First-principles data

PBE+D3(BJ) run on orthorhombic CrO3 (Ama2, No. 40), biaxially strained by -1.2% in the (001) plane (remark: doubtful) finished: hole mass (harmonic mean over directions) = 2.549 m_e
AM05 run on MnFeAl2Sn2 (P-4m2), -3.6% biaxial strain in the (001) plane finished: net magnetic moment = 0.42 μB per atom